Relaxed structures from a DFT study of As on Se's site in MgZn3Se4 (P-43m)

They can include metastable forms and reference structures, such as a clean host or a free molecule. Learned potentials proposed many of the starting structures, and made any amorphous part.

A periodic cell (AsMg6Se23Zn18, charge -1), relaxed in r2SCAN:
48
Lattice="-5.7376 -5.7376 5.7376 -5.7376 5.7376 5.7376 -5.7376 0 -11.4751" pbc="T T T"
Zn -8.589 0.003 -8.608
Se -9.988 -1.45 -7.213
Se -7.206 1.49 -7.218
Mg -5.735 0.013 -5.771
Zn -8.664 -2.925 -5.668
Mg -11.466 -0.01 -5.733
Zn -8.592 2.863 -5.737
As -10.029 -4.297 -4.301
Se -12.944 -1.453 -4.257
Se -7.182 -1.444 -4.283
Se -9.998 1.467 -4.267
Zn -11.397 -2.925 -2.937
Zn -5.756 -2.856 -2.865
Zn -14.336 0.001 -2.852
Zn -8.601 -0.021 -2.868
Zn -2.868 0.002 -2.884
Zn -11.466 2.864 -2.865
Zn -5.734 2.861 -2.888
Se -7.194 -4.271 -1.461
Se -4.261 -1.466 -1.467
Se -12.943 1.489 -1.473
Se -7.2 1.469 -1.469
Se -9.99 4.261 -1.461
Se -10.018 -1.441 -1.449
Zn -8.599 -2.856 -0.026
Mg -11.501 0.014 0.006
Mg -5.732 0.004 -0.005
Zn -8.617 2.856 0
Se -9.996 -4.267 1.448
Se -4.255 1.468 1.449
Se -12.938 -1.475 1.481
Se -7.202 -1.458 1.467
Se -10.016 1.47 1.483
Se -7.201 4.257 1.465
Zn -14.41 0.059 2.805
Zn -5.727 -2.85 2.884
Zn -8.611 -0.003 2.87
Zn -5.723 2.85 2.862
Se -7.215 -4.266 4.249
Se -10.013 -1.468 4.271
Se -7.204 1.464 4.269
Se -4.274 4.251 4.259
Mg -5.733 -5.733 5.734
Zn -8.581 -2.853 5.738
Mg -11.477 0.008 5.742
Zn -8.61 2.856 5.748
Se -10.016 1.467 7.219
Se -7.209 4.255 7.195

A periodic cell (AsMg6Se23Zn18, charge +1), relaxed in r2SCAN:
48
Lattice="-5.7376 -5.7376 5.7376 -5.7376 5.7376 5.7376 -5.7376 0 -11.4751" pbc="T T T"
Se -7.303 1.472 -7.189
Se -10.05 -1.52 -7.146
Zn -8.505 -2.978 -5.837
Mg -5.733 -0.022 -5.797
Mg -11.457 -0.008 -5.688
Zn -8.482 2.972 -5.594
As -9.721 -4.756 -4.759
Se -7.203 -1.502 -4.341
Se -9.95 1.507 -4.323
Zn -8.56 -0.005 -2.96
Zn -2.94 -0.043 -2.872
Zn -11.33 2.971 -2.946
Zn -14.276 0.218 -2.775
Zn -5.645 2.743 -2.813
Zn -11.797 -2.622 -2.63
Se -9.951 -1.54 -1.572
Se -7.195 -4.278 -1.514
Se -4.301 -1.501 -1.474
Se -7.212 1.424 -1.472
Se -12.685 1.55 -1.546
Se -9.921 4.333 -1.523
Se -15.474 -0.83 -0.844
Zn -8.638 2.863 -0.064
Zn -8.588 -2.933 -0.02
Mg -11.362 -0.018 -0.04
Mg -5.758 -0.041 -0.005
Mg -0.465 0.13 0.119
Se -9.997 -4.327 1.426
Se -7.249 4.281 1.448
Se -12.677 -1.533 1.52
Se -7.246 -1.481 1.46
Se -1.602 -1.52 1.549
Se -9.971 1.476 1.461
Se -4.306 1.475 1.5
Zn -6.135 2.546 2.6
Zn -14.197 -0.062 2.749
Zn -11.49 2.857 2.823
Zn -5.782 -2.844 2.888
Zn -8.656 -0.046 2.868
Zn -2.994 -0.044 2.938
Se -7.366 -4.194 4.215
Se -10.049 -1.463 4.291
Se -7.277 1.42 4.347
Mg -11.499 0.016 5.733
Zn -8.689 -2.815 5.751
Zn -8.71 2.855 5.777
Se -7.322 -1.399 7.242
Se -10.072 1.458 7.263

A periodic cell (AsMg6Se23Zn18, charge +1, net moment 2 μB), relaxed in r2SCAN with forces of up to 0.12 eV/Å left:
48
Lattice="-5.7376 -5.7376 5.7376 -5.7376 5.7376 5.7376 -5.7376 0 -11.4751" pbc="T T T"
Se -7.211 -1.46 -9.988
Se -10.012 -1.505 -7.191
Se -7.249 1.456 -7.174
Zn -8.526 -2.899 -5.8
Mg -5.739 0.007 -5.739
Zn -8.629 2.872 -5.73
Se -7.211 -1.481 -4.267
Se -10.01 1.467 -4.278
As -9.935 -4.15 -4.182
Zn -11.56 -2.906 -2.851
Zn -8.612 0.003 -2.876
Zn -2.866 -0.008 -2.871
Zn -11.457 2.87 -2.896
Zn -5.727 2.861 -2.86
Se -7.212 -4.226 -1.491
Se -10.005 -1.494 -1.498
Se -4.261 -1.457 -1.462
Se -15.742 -1.446 -1.458
Se -12.908 1.453 -1.513
Se -7.212 1.473 -1.481
Se -10.007 4.287 -1.493
Mg -0.074 -0.031 -0.05
Zn -8.624 -2.86 0.015
Mg -11.452 -0.001 -0.02
Mg -5.74 0.012 0.002
Zn -8.585 2.868 0.003
Se -12.923 -1.478 1.441
Se -10.007 -4.274 1.474
Se -7.206 -1.471 1.461
Se -9.998 1.473 1.455
Se -4.274 1.469 1.487
Se -7.199 4.278 1.465
Zn -5.74 -2.874 2.848
Zn -14.238 -0.07 2.905
Zn -8.6 -0.002 2.861
Zn -2.884 -0.006 2.879
Zn -11.434 2.891 2.855
Zn -5.747 2.868 2.875
Se -7.217 -4.239 4.267
Se -10.011 -1.46 4.26
Se -7.204 1.465 4.269
Zn -8.636 -2.861 5.741
Mg -11.473 0.004 5.728
Mg -5.745 -0.01 5.741
Zn -8.599 2.866 5.725
Se -7.224 -1.477 7.204
Se -10.003 1.477 7.194
Zn -8.617 -0.003 8.587

A periodic cell (AsMg6Se23Zn18, charge +3), relaxed in r2SCAN:
48
Lattice="-5.7376 -5.7376 5.7376 -5.7376 5.7376 5.7376 -5.7376 0 -11.4751" pbc="T T T"
Se -7.048 -1.002 -9.781
Se -7.474 1.506 -6.909
Zn -8.33 -2.51 -6.088
Mg -11.496 -0.004 -5.659
Mg -5.826 0.134 -5.608
Zn -8.767 2.997 -5.553
Se -12.866 -1.581 -4.232
Se -7.24 -1.486 -4.248
Se -10.092 1.519 -4.186
As -10.82 -5.248 -3.637
Zn -14.228 -0.027 -2.944
Zn -8.7 -0.024 -2.863
Zn -2.819 0.04 -2.898
Zn -11.521 2.893 -2.87
Zn -11.701 -3.087 -2.661
Se -10.14 4.76 -1.782
Se -10.043 -1.604 -1.559
Se -4.246 -1.418 -1.554
Se -12.914 1.487 -1.471
Se -7.213 1.475 -1.549
Se -7.077 -4.168 -1.403
Mg -11.373 -0.018 -0.085
Mg -5.737 -0.005 -0.065
Zn -8.635 -2.84 0.005
Zn -8.223 2.575 0.299
Se -12.812 -1.49 1.422
Se -7.196 -1.451 1.401
Se -9.977 1.455 1.448
Se -4.287 1.489 1.375
Se -9.951 -4.257 1.479
Se -7.134 4.337 1.458
Zn -5.74 -2.834 2.769
Zn -11.419 2.887 2.804
Zn -5.674 2.87 2.794
Zn -11.363 -2.873 2.882
Zn -8.56 -0.047 2.852
Zn -3.065 0.219 3.018
Zn -13.7 -0.242 3.16
Se -7.182 -4.189 4.204
Se -4.355 -1.438 4.247
Se -7.116 1.45 4.21
Se -9.963 -1.441 4.279
Mg -5.843 5.541 5.314
Zn -8.833 2.612 5.351
Zn -8.576 -2.838 5.734
Mg -11.339 0.057 5.781
Se -9.861 1.551 7.226
Se -9.903 -1.504 9.891

A periodic cell (AsMg6Se23Zn18, net moment 1 μB), relaxed in r2SCAN with forces of up to 0.10 eV/Å left:
48
Lattice="-5.7376 -5.7376 5.7376 -5.7376 5.7376 5.7376 -5.7376 0 -11.4751" pbc="T T T"
Se -7.201 -1.455 -9.99
Se -7.243 1.474 -7.187
Zn -8.65 -2.92 -5.772
Mg -5.741 0.001 -5.753
Zn -8.62 2.869 -5.714
Se -7.215 -1.484 -4.292
Se -10.01 1.458 -4.266
As -9.931 -4.194 -4.182
Zn -11.538 -2.925 -2.92
Zn -5.747 -2.869 -2.874
Zn -8.605 -0.028 -2.878
Zn -2.872 -0.007 -2.869
Zn -5.736 2.846 -2.874
Zn -11.453 2.866 -2.866
Se -7.211 -4.273 -1.475
Se -10.028 -1.493 -1.496
Se -4.279 -1.465 -1.465
Se -12.931 1.474 -1.493
Se -7.213 1.453 -1.473
Se -15.746 -1.439 -1.438
Se -9.997 4.251 -1.447
Zn -8.613 -2.873 -0.018
Mg -11.488 -0.009 -0.012
Mg -5.744 0.007 0.007
Mg -0.038 0.021 -0.008
Zn -8.609 2.846 0.009
Se -10.003 -4.278 1.461
Se -12.927 -1.488 1.472
Se -7.225 -1.463 1.459
Se -10.019 1.457 1.469
Se -4.279 1.482 1.476
Se -7.207 4.266 1.472
Zn -14.371 -0.027 2.837
Zn -5.745 -2.848 2.859
Zn -8.621 -0.002 2.874
Zn -2.882 0.01 2.875
Zn -5.743 2.879 2.888
Se -7.222 -4.241 4.265
Se -10.028 -1.467 4.267
Se -4.282 -1.454 4.254
Se -7.214 1.472 4.275
Zn -8.63 -2.853 5.742
Mg -11.484 0.006 5.74
Mg -5.745 -0.004 5.741
Zn -8.608 2.877 5.742
Se -7.242 -1.449 7.204
Se -10.019 1.482 7.207
Zn -8.617 0.016 8.609

A periodic cell (AsMg6Se23Zn18, charge +2, net moment 1 μB), relaxed in r2SCAN:
48
Lattice="-5.7376 -5.7376 5.7376 -5.7376 5.7376 5.7376 -5.7376 0 -11.4751" pbc="T T T"
Se -6.587 -0.879 -9.633
Zn -8.591 0.227 -8.518
Se -7.269 1.53 -6.968
Zn -8.3 -2.536 -6.125
Mg -11.419 0.007 -5.715
Mg -5.745 -0.012 -5.611
Zn -8.612 2.976 -5.574
Se -7.294 -1.52 -4.235
Se -10.01 1.505 -4.237
As -10.596 -4.864 -3.75
Zn -2.861 0.013 -2.952
Zn -11.667 -2.863 -2.772
Zn -8.654 0.019 -2.828
Zn -5.72 2.864 -2.832
Zn -11.253 2.868 -2.698
Se -4.288 -1.46 -1.567
Se -7.257 -4.275 -1.489
Se -15.62 -1.489 -1.533
Se -10.063 -1.5 -1.511
Se -7.182 1.435 -1.472
Se -12.911 1.47 -1.543
Se -9.923 4.183 -1.178
Zn -8.645 -2.87 -0.042
Mg -11.469 -0.006 0.012
Mg -5.709 -0.018 -0.018
Zn -8.475 2.747 0.137
Se -7.225 -1.463 1.388
Se -4.214 1.472 1.409
Se -10.004 -4.231 1.477
Se -9.987 1.411 1.502
Se -7.141 4.263 1.514
Se -12.912 -1.424 1.552
Zn -5.755 -2.826 2.736
Zn -11.507 2.789 2.82
Zn -5.65 2.862 2.822
Zn -8.589 -0.075 2.853
Zn -14.351 -0.174 3.026
Se -4.268 -1.413 4.145
Se -7.242 -4.166 4.154
Se -7.114 1.426 4.207
Se -10.01 -1.446 4.281
Zn -8.898 2.528 5.3
Zn -8.606 -2.817 5.706
Mg -11.512 0.003 5.719
Se -7.178 -1.474 7.161
Se -9.976 1.495 7.16
Zn -8.56 0.002 8.497
Mg -11.561 -0.066 11.022

A periodic cell (AsMg6Se23Zn18, charge +5), relaxed in r2SCAN:
48
Lattice="-5.7376 -5.7376 5.7376 -5.7376 5.7376 5.7376 -5.7376 0 -11.4751" pbc="T T T"
Se -7.124 -1.422 -9.878
As -5.526 0.257 -9.117
Se -7.018 1.334 -7.523
Zn -8.292 -2.508 -6.041
Mg -5.697 0.059 -5.631
Zn -8.88 3.247 -5.373
Se -9.928 1.434 -4.284
Se -7.18 -1.434 -4.248
Zn -2.838 0.197 -2.907
Zn -11.456 2.598 -2.878
Zn -8.542 0.045 -2.83
Zn -11.757 -2.299 -2.6
Se -10.121 4.519 -1.794
Se -9.899 -1.45 -1.47
Se -15.652 -1.443 -1.476
Se -4.204 -1.356 -1.533
Se -7.191 1.573 -1.481
Se -7.083 -4.169 -1.43
Se -12.919 1.434 -1.398
Mg -5.779 -0.017 -0.058
Zn -8.547 -2.852 0.05
Mg -11.3 0.071 0.008
Zn -8.182 2.642 0.403
Se -4.253 1.473 1.32
Se -12.754 -1.479 1.421
Se -9.973 -4.196 1.453
Se -7.183 -1.439 1.478
Se -9.937 1.527 1.514
Se -7.073 4.389 1.575
Zn -5.772 -2.859 2.845
Zn -3.173 -0.015 2.797
Zn -11.391 2.934 2.833
Zn -5.525 2.85 2.772
Zn -11.329 -2.847 2.948
Zn -8.551 0.012 2.871
Zn -13.727 -0.255 3.172
Se -7.106 1.588 4.221
Se -7.095 -4.269 4.327
Se -4.334 -1.458 4.294
Se -9.922 -1.409 4.293
Mg -6.6 4.785 4.804
Zn -8.909 2.611 5.403
Zn -8.55 -2.872 5.674
Mg -5.746 0.077 5.731
Mg -11.351 0.06 5.776
Se -7.261 -1.364 7.145
Se -9.94 1.578 7.248
Zn -8.595 0.086 8.584

A periodic cell (AsMg6Se23Zn18, charge +4, net moment 1 μB), relaxed in r2SCAN:
48
Lattice="-5.7376 -5.7376 5.7376 -5.7376 5.7376 5.7376 -5.7376 0 -11.4751" pbc="T T T"
Se -7.08 -1.226 -9.766
As -5.235 0.255 -9.232
Se -7.352 1.507 -7.047
Zn -8.296 -2.544 -6.083
Mg -11.485 0.008 -5.695
Mg -5.787 0.093 -5.621
Zn -8.704 2.98 -5.602
Se -7.212 -1.491 -4.258
Se -9.998 1.463 -4.255
Zn -8.615 -0.006 -2.874
Zn -2.838 0.103 -2.919
Zn -11.453 2.688 -2.852
Zn -11.837 -2.611 -2.536
Se -10.105 4.582 -1.739
Se -9.966 -1.536 -1.527
Se -15.664 -1.448 -1.499
Se -4.22 -1.391 -1.539
Se -7.201 1.504 -1.528
Se -7.083 -4.172 -1.421
Se -12.909 1.419 -1.439
Mg -5.755 -0.014 -0.058
Zn -8.601 -2.868 0.024
Mg -11.319 0.009 -0.017
Zn -8.202 2.613 0.321
Se -12.807 -1.489 1.409
Se -7.205 -1.449 1.42
Se -4.29 1.479 1.381
Se -9.975 -4.238 1.457
Se -9.943 1.494 1.483
Se -7.115 4.361 1.503
Zn -5.744 -2.817 2.784
Zn -11.398 2.909 2.823
Zn -5.623 2.888 2.81
Zn -11.367 -2.862 2.891
Zn -8.557 -0.036 2.867
Zn -3.095 0.189 2.991
Zn -13.698 -0.252 3.159
Se -7.195 -4.165 4.223
Se -7.105 1.484 4.211
Se -4.326 -1.455 4.268
Se -9.974 -1.428 4.276
Mg -6.255 5.242 5.135
Zn -8.858 2.59 5.352
Zn -8.631 -2.857 5.716
Mg -11.354 0.06 5.781
Se -7.224 -1.481 7.188
Se -9.902 1.573 7.228
Zn -8.574 0.027 8.55

A periodic cell (AsMg6Se23Zn18, charge +4, net moment 1 μB), relaxed in r2SCAN with forces of up to 0.13 eV/Å left:
48
Lattice="-5.7376 -5.7376 5.7376 -5.7376 5.7376 5.7376 -5.7376 0 -11.4751" pbc="T T T"
Se -7.209 1.39 -7.267
Zn -8.293 -2.595 -6.127
Zn -8.605 2.623 -5.779
Mg -5.789 -0.011 -5.674
Se -7.262 -1.528 -4.264
Se -10.006 1.448 -4.29
Zn -11.396 2.959 -3.026
Zn -8.623 -0.012 -2.906
Zn -2.991 0.068 -2.89
Zn -11.83 -2.527 -2.575
Zn -5.495 2.602 -2.516
Se -12.789 1.514 -1.602
Se -9.996 -1.492 -1.498
Se -4.312 -1.433 -1.482
Se -7.293 1.471 -1.459
Se -7.195 -4.174 -1.407
Se -10.089 4.218 -1.394
Se -15.545 -1.235 -1.319
Mg -11.348 0.094 -0.062
Mg -5.794 -0.017 -0.008
Zn -8.637 -2.823 0.068
Zn -8.66 2.835 0.07
As -14.961 0.131 0.582
Se -13.152 -1.25 1.349
Se -10.091 -4.219 1.437
Se -1.571 -1.482 1.496
Se -7.247 -1.436 1.484
Se -10.004 1.453 1.532
Se -4.34 1.503 1.477
Se -7.295 4.337 1.474
Zn -6.146 2.582 2.586
Zn -5.799 -2.837 2.831
Zn -2.993 0 2.829
Zn -11.448 2.879 2.848
Zn -8.617 -0.021 2.902
Zn -14.068 -0.274 3.472
Se -7.313 -4.176 4.221
Se -4.329 -1.482 4.248
Se -10.044 -1.411 4.319
Se -7.27 1.468 4.348
Mg -6.372 5.269 5.211
Mg -5.736 -0.005 5.728
Zn -8.742 2.87 5.737
Zn -8.694 -2.864 5.75
Mg -11.501 0.029 5.791
Se -7.261 -1.452 7.155
Se -10.074 1.507 7.219
Zn -8.493 0.2 8.425

A periodic cell (AsMg6Se23Zn18, charge +3), relaxed in r2SCAN:
48
Lattice="-5.7376 -5.7376 5.7376 -5.7376 5.7376 5.7376 -5.7376 0 -11.4751" pbc="T T T"
Se -7.007 -0.981 -9.767
Se -7.485 1.494 -6.899
Zn -8.35 -2.524 -6.091
Mg -11.509 -0.026 -5.665
Mg -5.853 0.122 -5.574
Zn -8.788 2.982 -5.556
Se -12.862 -1.611 -4.227
Se -7.286 -1.497 -4.236
Se -10.116 1.508 -4.189
As -10.772 -5.267 -3.558
Zn -14.236 -0.047 -2.965
Zn -2.835 0.033 -2.887
Zn -11.523 2.886 -2.853
Zn -8.727 -0.02 -2.847
Zn -11.695 -3.101 -2.631
Se -10.142 4.702 -1.695
Se -10.066 -1.594 -1.536
Se -4.272 -1.426 -1.544
Se -12.941 1.476 -1.482
Se -7.239 1.468 -1.531
Se -7.125 -4.182 -1.416
Mg -11.414 -0.019 -0.074
Mg -5.757 -0.009 -0.051
Zn -8.662 -2.846 0.011
Zn -8.272 2.574 0.304
Se -12.834 -1.513 1.427
Se -7.221 -1.461 1.401
Se -4.302 1.486 1.383
Se -9.975 -4.258 1.5
Se -10.015 1.446 1.461
Se -7.165 4.319 1.472
Zn -5.758 -2.844 2.758
Zn -11.456 2.888 2.811
Zn -5.688 2.874 2.804
Zn -11.394 -2.879 2.911
Zn -8.576 -0.051 2.851
Zn -3.059 0.221 3.011
Zn -13.764 -0.229 3.111
Se -7.201 -4.186 4.207
Se -4.361 -1.444 4.225
Se -7.134 1.442 4.214
Se -9.982 -1.441 4.285
Zn -8.879 2.574 5.341
Mg -5.851 5.561 5.324
Zn -8.596 -2.841 5.739
Mg -11.396 0.035 5.772
Se -9.901 1.517 7.218
Se -9.917 -1.497 9.899

A periodic cell (AsMg6Se23Zn18, charge +3), relaxed in r2SCAN:
48
Lattice="-5.7376 -5.7376 5.7376 -5.7376 5.7376 5.7376 -5.7376 0 -11.4751" pbc="T T T"
Se -6.835 -0.931 -9.723
Se -7.491 1.516 -6.924
Zn -8.35 -2.5 -6.116
Mg -11.5 -0.01 -5.691
Mg -5.888 0.143 -5.556
Zn -8.793 2.995 -5.572
Se -12.847 -1.595 -4.24
Se -7.306 -1.494 -4.244
Se -10.115 1.52 -4.198
As -10.639 -5.252 -3.371
Zn -8.712 0.006 -2.87
Zn -2.851 0.046 -2.938
Zn -11.447 2.868 -2.76
Zn -11.677 -3.035 -2.584
Se -4.272 -1.411 -1.566
Se -7.224 1.495 -1.559
Se -7.187 -4.201 -1.504
Se -10.057 -1.538 -1.528
Se -12.966 1.476 -1.491
Se -10.118 4.603 -1.506
Mg -11.424 0.015 -0.063
Mg -5.752 0.023 -0.077
Zn -8.645 -2.839 -0.029
Zn -8.306 2.695 0.195
Se -12.818 -1.526 1.399
Se -7.201 -1.451 1.361
Se -9.992 1.505 1.415
Se -4.279 1.507 1.358
Se -9.976 -4.229 1.466
Se -7.14 4.338 1.462
Zn -5.739 -2.83 2.728
Zn -8.563 -0.023 2.79
Zn -11.46 2.893 2.792
Zn -5.675 2.877 2.794
Zn -11.372 -2.851 2.896
Zn -13.915 -0.162 2.909
Zn -3.006 0.234 2.95
Se -7.232 -4.142 4.16
Se -9.966 -1.396 4.25
Se -4.338 -1.411 4.175
Se -7.133 1.457 4.193
Mg -5.967 5.55 5.249
Zn -8.878 2.59 5.32
Zn -8.6 -2.797 5.719
Mg -11.435 0.058 5.704
Se -9.916 1.516 7.171
Zn -8.514 -0.038 8.481
Se -9.932 -1.458 9.909

A periodic cell (AsMg6Se23Zn18, charge +1), relaxed in r2SCAN:
48
Lattice="-5.7376 -5.7376 5.7376 -5.7376 5.7376 5.7376 -5.7376 0 -11.4751" pbc="T T T"
Se -7.134 1.459 -7.259
Zn -8.808 -3.066 -6.338
Zn -8.532 2.833 -5.755
Mg -5.928 -0.192 -5.74
Se -4.444 1.327 -4.274
Se -9.943 1.416 -4.322
Se -12.883 4.303 -4.307
As -9.444 -3.731 -4.129
Se -7.615 -1.865 -4.043
Zn -11.344 2.897 -2.981
Zn -11.357 -2.788 -2.867
Zn -2.935 -0.03 -2.893
Zn -5.785 2.823 -2.855
Zn -8.74 -0.028 -2.72
Se -12.814 1.432 -1.653
Se -15.651 -1.491 -1.51
Se -10.017 4.328 -1.496
Se -4.304 -1.455 -1.423
Se -7.27 1.455 -1.449
Se -10.117 -1.416 -1.27
Se -7.191 -4.318 -1.24
Mg -5.803 -0.002 0.021
Zn -8.654 2.891 0.006
Zn -8.732 -2.939 0.081
Mg -11.583 0.086 0.129
Se -7.311 -1.468 1.445
Se -4.285 1.494 1.407
Se -12.986 -1.48 1.518
Se -10.058 1.535 1.523
Se -7.233 4.235 1.507
Zn -5.777 -2.846 2.736
Zn -2.819 0.091 2.757
Zn -8.645 0.028 2.872
Zn -14.247 0.111 2.91
Zn -5.728 2.84 2.866
Zn -11.51 2.779 3.061
Se -4.323 -1.359 4.059
Se -7.238 -4.226 4.172
Se -10.035 -1.485 4.233
Se -7.2 1.462 4.267
Mg -5.885 5.59 5.436
Zn -8.625 -2.861 5.682
Mg -5.73 -0.018 5.715
Zn -8.589 2.868 5.72
Mg -11.422 -0.094 5.829
Se -7.175 -1.531 7.155
Se -9.972 1.47 7.195
Zn -8.546 -0.04 8.503

A periodic cell (AsMg6Se23Zn18, charge +1), relaxed in r2SCAN:
48
Lattice="-5.7376 -5.7376 5.7376 -5.7376 5.7376 5.7376 -5.7376 0 -11.4751" pbc="T T T"
Se -7.418 1.49 -7.104
Zn -8.321 -2.594 -6.024
Mg -5.781 0.11 -5.792
Mg -11.511 -0.007 -5.657
Zn -8.7 2.942 -5.66
Se -7.172 -1.45 -4.278
Se -12.912 -1.528 -4.186
Se -10.057 1.509 -4.223
As -10.271 -4.79 -3.753
Zn -11.588 2.969 -3.004
Zn -14.34 -0.024 -2.869
Zn -8.655 0.006 -2.889
Zn -2.853 0.022 -2.85
Zn -11.537 -3.006 -2.723
Se -10.236 4.807 -2.025
Se -9.969 -1.503 -1.499
Se -4.258 -1.443 -1.505
Se -12.885 1.476 -1.495
Se -7.181 1.468 -1.529
Se -7.044 -4.2 -1.404
Se -15.766 -1.428 -1.443
Mg -11.394 -0.015 -0.06
Zn -8.578 -2.856 -0.009
Mg -5.723 -0.018 -0.02
Zn -8.25 2.565 0.292
Se -9.957 -4.294 1.432
Se -12.809 -1.508 1.42
Se -1.694 -1.5 1.414
Se -7.182 -1.474 1.464
Se -9.988 1.446 1.475
Se -4.31 1.483 1.464
Se -7.166 4.284 1.507
Zn -13.868 0.205 2.696
Zn -11.366 -2.878 2.848
Zn -5.754 -2.921 2.853
Zn -8.558 -0.041 2.897
Zn -2.959 0.012 2.879
Zn -11.409 2.907 2.854
Zn -5.704 2.861 2.931
Se -7.203 -4.266 4.293
Se -9.954 -1.498 4.278
Se -4.346 -1.491 4.301
Se -7.202 1.451 4.29
Mg -11.412 -0.053 5.741
Zn -8.703 2.803 5.683
Zn -8.575 -2.875 5.79
Mg -5.85 5.646 5.769
Se -10.01 1.426 7.227

A periodic cell (AsMg6Se23Zn18, charge +3), relaxed in r2SCAN with forces of up to 0.11 eV/Å left:
48
Lattice="-5.7376 -5.7376 5.7376 -5.7376 5.7376 5.7376 -5.7376 0 -11.4751" pbc="T T T"
Se -7.237 1.46 -7.245
Se -9.967 -1.613 -7.1
Zn -8.31 -3.033 -5.907
Mg -11.403 -0.032 -5.726
Mg -5.831 -0.009 -5.703
Zn -8.456 2.849 -5.685
Se -9.913 1.513 -4.357
Se -7.241 -1.548 -4.277
Zn -11.327 2.998 -3.089
Zn -5.736 -2.864 -2.873
Zn -8.588 0.014 -2.944
Zn -3.061 0.112 -2.875
Zn -14.248 0.223 -2.942
Zn -11.816 -2.511 -2.58
Zn -5.65 2.805 -2.644
Se -12.641 1.529 -1.725
Se -9.937 -1.502 -1.547
Se -4.305 -1.452 -1.456
Se -7.27 1.495 -1.46
Se -7.255 -4.229 -1.445
Se -10.094 4.175 -1.331
Se -15.45 -0.936 -1.004
Mg -11.246 0.141 -0.139
Mg -5.781 0.005 -0.008
Zn -8.617 -2.841 0.063
Zn -8.62 2.841 0.101
As -14.796 0.47 0.906
Se -10.15 -4.177 1.431
Se -12.901 -1.176 1.356
Se -7.231 -1.432 1.496
Se -1.552 -1.427 1.501
Se -4.328 1.469 1.534
Se -7.282 4.364 1.535
Se -9.968 1.465 1.563
Zn -6.157 2.552 2.585
Zn -5.757 -2.806 2.882
Zn -2.998 -0.052 2.945
Zn -8.612 -0.031 2.935
Zn -14.412 -0.121 3.29
Se -7.352 -4.144 4.21
Se -10.04 -1.422 4.348
Se -7.241 1.465 4.389
Mg -6.428 5.266 5.149
Zn -8.699 -2.868 5.798
Mg -11.527 0.036 5.769
Zn -8.717 2.878 5.813
Se -7.286 -1.418 7.184
Se -10.091 1.496 7.243

A periodic cell (AsMg6Se23Zn18, charge +2, net moment 1 μB), relaxed in r2SCAN:
48
Lattice="-5.7376 -5.7376 5.7376 -5.7376 5.7376 5.7376 -5.7376 0 -11.4751" pbc="T T T"
Se -7.458 1.448 -7.079
Zn -8.296 -2.555 -6.074
Mg -11.504 0.007 -5.66
Mg -5.81 0.106 -5.722
Zn -8.713 2.934 -5.638
Se -7.189 -1.48 -4.267
Se -12.948 -1.515 -4.216
Se -10.054 1.507 -4.197
As -10.249 -4.847 -3.558
Zn -11.612 2.924 -2.99
Zn -8.65 -0.017 -2.883
Zn -2.85 0.001 -2.849
Zn -11.723 -2.968 -2.706
Se -10.213 4.779 -1.948
Se -9.988 -1.595 -1.566
Se -4.25 -1.453 -1.498
Se -12.886 1.457 -1.481
Se -7.199 1.458 -1.523
Se -7.052 -4.206 -1.414
Se -15.751 -1.401 -1.404
Mg -11.355 -0.043 -0.093
Zn -8.591 -2.876 -0.001
Mg -0.188 -0.084 -0.048
Mg -5.722 -0.016 -0.025
Zn -8.23 2.569 0.317
Se -9.952 -4.305 1.447
Se -12.769 -1.55 1.385
Se -7.198 -1.471 1.439
Se -1.666 -1.465 1.446
Se -9.985 1.439 1.457
Se -4.323 1.503 1.464
Se -7.144 4.294 1.519
Zn -13.769 0.112 2.705
Zn -5.756 -2.897 2.818
Zn -11.362 -2.909 2.876
Zn -8.56 -0.04 2.887
Zn -3.019 0.016 2.877
Zn -11.394 2.896 2.853
Zn -5.708 2.869 2.951
Se -7.215 -4.229 4.266
Se -9.965 -1.489 4.265
Se -4.361 -1.492 4.298
Se -7.201 1.455 4.291
Mg -11.399 -0.043 5.743
Zn -8.68 2.814 5.686
Zn -8.613 -2.873 5.764
Se -9.999 1.447 7.227
Zn -8.611 -0.008 8.604
